DFT results

At the HSE06 on r²SCAN geometries level, an In atom (neighbours O at 2.13, 2.14 and 2.32 Å; H at 2.38 Å; nearest metal Zn at 2.97 Å; 2.38 Å from the defect) with the most spin in its sphere at an O vacancy holding one H (charge 0; as H on metal; the missing O was bonded to 2 In and 1 Ga; nearest metals Ga at 1.8 Å, In at 2.4 Å, In at 2.5 Å, Ga at 3.1 Å and Zn at 3.2 Å) in amorphous In-Ga-Zn oxide (In:Ga:Zn = 3:1:2) (remark: a learned potential made the glass; it may ionize in a larger cell; this form is never the stable one in HSE06) shows a net s spin on the atom (in its PAW sphere) of 0.251 electrons, a net p spin on the atom (in its PAW sphere) of 0.067 electrons and a net d spin on the atom (in its PAW sphere) of 0.003 electrons.
According to HSE06 on r²SCAN geometries, a Ga atom (neighbours O at 1.84, 1.89 and 1.91 Å; nearest metal Ga at 2.76 Å; 1.7 Å from the defect) with the most spin in its sphere at an O vacancy (charge +1; the missing O was bonded to 1 Ga and 3 Zn; nearest metals Ga at 1.7 Å, Zn at 2.0 Å, Zn at 2.6 Å, Zn at 2.8 Å and Ga at 3.2 Å) in a-Ga-Zn-O (cation ratio Ga:Zn = 1:5) (remark: a learned potential made the glass; this form is never the stable one in HSE06) has a net s spin on the atom (in its PAW sphere) of 0.111 electrons, a net p spin on the atom (in its PAW sphere) of 0.122 electrons and a net d spin on the atom (in its PAW sphere) of 0.008 electrons.
According to HSE06 on r²SCAN geometries, a Zn atom (neighbours O at 1.93, 2.01 and 2.06 Å; H at 1.89 Å; nearest metal In at 2.79 Å; 1.77 Å from the defect) at an O vacancy holding one H (charge 0; as H on metal; the missing O was bonded to 3 In and 1 Zn; nearest metals Zn at 1.8 Å, In at 1.9 Å, In at 2.3 Å, In at 2.3 Å and Ga at 3.5 Å) in amorphous form of InGaZnO4 (remark: a learned potential made the glass; it may ionize in a larger cell; this form is never the stable one in HSE06) has a net s spin on the atom (in its PAW sphere) of 0.024 electrons, a net p spin on the atom (in its PAW sphere) of 0.021 electrons and a net d spin on the atom (in its PAW sphere) of 0.013 electrons.
At the r²SCAN level, an In atom (neighbours O at 2.02, 2.05, 2.10 and 2.13 Å; H at 2.25 Å; nearest metal Zn at 2.97 Å; 2.25 Å from the defect) at an O vacancy with one H 2.5 Å away (charge 0; as H on metal; the missing O was bonded to 3 In and 1 Zn; the metals nearest to the vacant site are In at 2.0 Å, In at 2.4 Å, In at 2.5 Å, In at 2.5 Å and Zn at 3.7 Å) in a-In-Zn-O (cation ratio In:Zn = 5:1) (remark: a learned potential made the glass; it may ionize in a larger cell; this form is never the stable one in HSE06) shows a net s spin on the atom (in its PAW sphere) of 0.002 electrons, a net p spin on the atom (in its PAW sphere) of 0.002 electrons and a net d spin on the atom (in its PAW sphere) of 0.003 electrons.
At the r²SCAN level, an O atom (neighbours Zn at 2.06 Å (which has 4 O), In at 2.20 Å (5 O), In at 2.24 Å (5 O), In at 2.53 Å (6 O), In at 2.54 Å (6 O); 2.89 Å from the defect) at an O vacancy with one H 2.1 Å away (charge 0; as H on metal; the missing O was bonded to 2 In, 1 Ga and 1 Zn; the metals nearest to the vacant site are In at 1.7 Å, In at 1.8 Å, Ga at 2.5 Å, Zn at 2.6 Å and Zn at 3.2 Å) in amorphous In-Ga-Zn oxide (In:Ga:Zn = 2:1:3) (remark: a learned potential made the glass; this form is never the stable one in HSE06) shows a net s spin on the atom (in its PAW sphere) of 0.003 electrons and a net p spin on the atom (in its PAW sphere) of 0.053 electrons.
At the LAK on r²SCAN geometries level, an H atom (neighbours Ga at 1.61 Å (which has 3 O), Zn at 1.86 Å (3 O); nearest O at 2.65 and 2.72 Å) at an O vacancy holding one H (charge 0; as H on metal; the missing O was bonded to 2 Ga and 1 Zn; nearest metals Ga at 1.7 Å, Zn at 1.9 Å, Ga at 2.3 Å, Zn at 3.0 Å and In at 3.4 Å) in amorphous In-Ga-Zn oxide (In:Ga:Zn = 2:1:2) (remark: a learned potential made the glass; it may ionize in a larger cell; this form is never the stable one in HSE06) shows a net s spin on the atom (in its PAW sphere) of 0.018 electrons.
At the HSE06 on r²SCAN geometries level, a Zn atom (neighbours O at 1.93, 1.96, 2.00 and 2.02 Å; nearest metal Ga at 3.18 Å; 4.7 Å from the defect) at an O vacancy holding one H (charge 0; as H on metal; the missing O was bonded to 2 Ga and 1 Zn; nearest metals Zn at 1.7 Å, Ga at 2.1 Å, Ga at 2.5 Å, Ga at 3.0 Å and Ga at 3.2 Å) in a-Ga-Zn-O (cation ratio Ga:Zn = 2:1) (remark: a learned potential made the glass; it may ionize in a larger cell; this form is never the stable one in HSE06) shows a net s spin on the atom (in its PAW sphere) of 0.003 electrons, a net p spin on the atom (in its PAW sphere) of 0.001 electrons and a net d spin on the atom (in its PAW sphere) of 0.000 electrons.
According to LAK on r²SCAN geometries, an O atom (neighbours Ga at 1.81 Å (which has 4 O), Ga at 1.82 Å (3 O); 3.04 Å from the defect) at an O vacancy with one H 3.6 Å away (charge 0; as H on metal; the missing O was bonded to 1 Ga and 3 Zn; the metals nearest to the vacant site are Zn at 1.4 Å, Ga at 1.8 Å, Ga at 3.2 Å, Zn at 3.4 Å and Ga at 3.6 Å) in a-In–Ga–Zn–O with cation ratio In:Ga:Zn = 1:3:2 (remark: a learned potential made the glass; this form is never the stable one in HSE06) has a net s spin on the atom (in its PAW sphere) of 0.002 electrons and a net p spin on the atom (in its PAW sphere) of 0.052 electrons.
According to LAK on r²SCAN geometries, a Zn atom (neighbours O at 1.92, 2.09 and 2.27 Å; nearest metal Zn at 2.65 Å; 3.43 Å from the defect) with the most spin in its sphere at an O vacancy holding one H (charge 0; as H on metal; the missing O was bonded to 2 Ga and 1 Zn; nearest metals Ga at 1.9 Å, Ga at 2.0 Å, Zn at 3.4 Å, Ga at 3.7 Å and Ga at 3.7 Å) in a-Ga-Zn-O (cation ratio Ga:Zn = 1:1) (remark: a learned potential made the glass; this form is never the stable one in HSE06) has a net s spin on the atom (in its PAW sphere) of 0.165 electrons, a net p spin on the atom (in its PAW sphere) of 0.080 electrons and a net d spin on the atom (in its PAW sphere) of -0.015 electrons.
At the HSE06 on r²SCAN geometries level, a Zn atom (neighbours O at 1.93, 1.95 and 2.02 Å; H at 1.75 Å; nearest metal Zn at 2.67 Å; 1.75 Å from the defect) at an O vacancy with one H 3.3 Å away (charge 0; as H on metal; the missing O was bonded to 4 Zn; the metals nearest to the vacant site are In at 1.8 Å, Zn at 2.0 Å, Zn at 2.1 Å, In at 2.5 Å and Zn at 3.4 Å) in a-In-Zn-O (cation ratio In:Zn = 1:5) (remark: a learned potential made the glass; it may ionize in a larger cell; this form is never the stable one in HSE06) shows a net s spin on the atom (in its PAW sphere) of -0.002 electrons, a net p spin on the atom (in its PAW sphere) of 0.002 electrons and a net d spin on the atom (in its PAW sphere) of 0.005 electrons.
According to HSE06 on r²SCAN geometries, a Ga atom (neighbours O at 1.84, 1.85, 1.86 and 1.91 Å; nearest metal In at 2.92 Å; 3.78 Å from the defect) at an O vacancy holding one H (charge 0; as H on metal; the missing O was bonded to 1 In and 2 Ga; nearest metals Ga at 2.0 Å, Ga at 2.3 Å, In at 2.4 Å, In at 2.7 Å and In at 3.5 Å) in a-In-Ga-O (cation ratio In:Ga = 1:1) (remark: a learned potential made the glass; this form is never the stable one in HSE06) has a net s spin on the atom (in its PAW sphere) of 0.004 electrons, a net p spin on the atom (in its PAW sphere) of 0.007 electrons and a net d spin on the atom (in its PAW sphere) of 0.001 electrons.
According to r²SCAN, a Zn atom (neighbours O at 1.88, 1.90, 2.14 and 2.16 Å; nearest metal Ga at 2.85 Å; 5.14 Å from the defect) at an O vacancy holding one H (charge 0; as H on metal; the missing O was bonded to 3 In; nearest metals In at 2.1 Å, In at 2.2 Å, In at 2.3 Å, Ga at 3.0 Å and Zn at 3.4 Å) in a-In–Ga–Zn–O with cation ratio In:Ga:Zn = 4:2:3 (remark: a learned potential made the glass; it may ionize in a larger cell; this form is never the stable one in HSE06) has a net s spin on the atom (in its PAW sphere) of 0.003 electrons, a net p spin on the atom (in its PAW sphere) of 0.002 electrons and a net d spin on the atom (in its PAW sphere) of 0.004 electrons.
At the HSE06 on r²SCAN geometries level, an O atom (neighbours Ga at 1.83 Å (which has 3 O), Ga at 1.88 Å (4 O), Ga at 2.00 Å (5 O); 2.79 Å from the defect) at an O vacancy (charge +1; the missing O was bonded to 3 Ga; nearest metals Ga at 1.8 Å, Ga at 1.9 Å, Ga at 2.2 Å, Zn at 2.8 Å and Ga at 3.5 Å) in a-In–Ga–Zn–O with cation ratio In:Ga:Zn = 1:2:1 (remark: a learned potential made the glass; this form is never the stable one in HSE06) shows a net s spin on the atom (in its PAW sphere) of 0.006 electrons and a net p spin on the atom (in its PAW sphere) of 0.055 electrons.
At the r²SCAN level, an In atom (neighbours O at 2.09, 2.10, 2.10 and 2.25 Å; nearest metal Ga at 3.21 Å; 2.03 Å from the defect) with the most spin in its sphere at an O vacancy with one H 3.3 Å away (charge 0; as H on metal; the missing O was bonded to 2 In, 1 Ga and 1 Zn; the metals nearest to the vacant site are In at 1.9 Å, In at 2.0 Å, In at 2.6 Å, In at 2.8 Å and Ga at 3.4 Å) in a-In–Ga–Zn–O with cation ratio In:Ga:Zn = 2:3:1 (remark: a learned potential made the glass; this form is never the stable one in HSE06) shows a net s spin on the atom (in its PAW sphere) of 0.064 electrons, a net p spin on the atom (in its PAW sphere) of 0.036 electrons and a net d spin on the atom (in its PAW sphere) of 0.014 electrons.
According to HSE06 on r²SCAN geometries, an In atom (neighbours O at 2.08, 2.12, 2.13, 2.19 and 2.28 Å; nearest metal In at 3.29 Å; 4.27 Å from the defect) at an O vacancy with one H 2.6 Å away (charge 0; as H on metal; the missing O was bonded to 3 In and 1 Zn; the metals nearest to the vacant site are In at 1.8 Å, Zn at 1.9 Å, In at 2.2 Å, In at 2.7 Å and In at 3.4 Å) in a-In-Zn-O (cation ratio In:Zn = 2:1) (remark: a learned potential made the glass; the structure isn't a minimum in HSE06; it may ionize in a larger cell; this form is never the stable one in HSE06) has a net s spin on the atom (in its PAW sphere) of 0.003 electrons, a net p spin on the atom (in its PAW sphere) of 0.001 electrons and a net d spin on the atom (in its PAW sphere) of 0.000 electrons.
According to LAK on r²SCAN geometries, an H atom (neighbours Zn at 1.64 Å (which has 3 O), Zn at 1.73 Å (4 O); nearest O at 2.68 and 2.73 Å) at an O vacancy with one H 2.2 Å away (charge 0; as H on metal; the missing O was bonded to 4 Zn; the metals nearest to the vacant site are Zn at 1.5 Å, Zn at 2.3 Å, Zn at 2.9 Å, Zn at 3.1 Å and Zn at 3.2 Å) in a-In–Ga–Zn–O with cation ratio In:Ga:Zn = 1:1:4 (remark: a learned potential made the glass; it may ionize in a larger cell; this form is never the stable one in HSE06) has a net s spin on the atom (in its PAW sphere) of 0.006 electrons.
At the r²SCAN level, an O atom (neighbours Ga at 1.86 Å (which has 5 O), Ga at 1.91 Å (4 O), Ga at 1.97 Å (6 O); 2.93 Å from the defect) at an O vacancy with one H 3.3 Å away (charge 0; as H on metal; the missing O was bonded to 3 Ga; the metals nearest to the vacant site are Ga at 1.4 Å, Ga at 1.8 Å, Ga at 2.2 Å, Ga at 3.2 Å and Ga at 3.6 Å) in a-In-Ga-O (cation ratio In:Ga = 1:5) (remark: a learned potential made the glass; this form is never the stable one in HSE06) shows a net s spin on the atom (in its PAW sphere) of 0.005 electrons and a net p spin on the atom (in its PAW sphere) of 0.065 electrons.
At the r²SCAN level, an O atom (neighbours Ga at 1.85 Å (which has 4 O), Ga at 1.87 Å (4 O), In at 2.37 Å (5 O); 2.79 Å from the defect) at an O vacancy (charge +1; the missing O was bonded to 1 In and 2 Ga; nearest metals Ga at 1.6 Å, In at 1.8 Å, Ga at 2.6 Å, Ga at 3.3 Å and In at 3.4 Å) in a-In-Ga-O (cation ratio In:Ga = 1:2) (remark: a learned potential made the glass; this form is never the stable one in HSE06) shows a net s spin on the atom (in its PAW sphere) of 0.008 electrons and a net p spin on the atom (in its PAW sphere) of 0.049 electrons.
At the r²SCAN level, an In atom (neighbours O at 2.03, 2.19, 2.24, 2.31 and 2.39 Å; nearest metal Ga at 3.26 Å; 1.79 Å from the defect) at an O vacancy with one H 4.0 Å away (charge 0; as H on metal; the missing O was bonded to 3 In and 1 Ga; the metals nearest to the vacant site are In at 1.8 Å, In at 1.9 Å, In at 2.5 Å, In at 3.3 Å and In at 3.4 Å) in a-In–Ga–Zn–O with cation ratio In:Ga:Zn = 4:1:1 (remark: a learned potential made the glass; it may ionize in a larger cell; this form is never the stable one in HSE06) shows a net s spin on the atom (in its PAW sphere) of 0.053 electrons, a net p spin on the atom (in its PAW sphere) of 0.040 electrons and a net d spin on the atom (in its PAW sphere) of 0.007 electrons.